compound & space group & system & functional & result \\
\hline
Ba1 O3 Pd2 & Cmmm, No. 65 & cell parameters taken from BaCu2O3 & GGA-PBEsol & calculated band-gap energy 0.0 eV \\
B11 TiAg & P4/nmm & -0.8% uniaxial strain along [110] & LDA & DOS near E_F (about ±0.2 eV) 0.534 states/eV per atom \\
Ru1 Ti3 & Immm, No. 71 & - & PET-OMat-S (machine-learned potential) & cell volume per atom 16 Å^3/atom \\
Pd5 Pt1 & P-62m, No. 189 & - & EAM (force field) & Voigt–Reuss–Hill shear modulus 56.30 GPa; polycrystalline Young's modulus (Hill) 153.8 GPa; stiffness matrix element C11 293.4 GPa; stiffness matrix element C12 170.2 GPa; stiffness matrix element C13 127.0 GPa; stiffness matrix element C33 294.8 GPa \\